DFT results

compound; space group; functional; result
tetragonal Cs2Li4SrGe24P24; P4/m; r2SCAN+rVV10; net moment 0.00 μB/atom
hexagonal La3Mg3Ni2Al; P-62m; GGA-PBEsol; energy of formation -0.21 eV/atom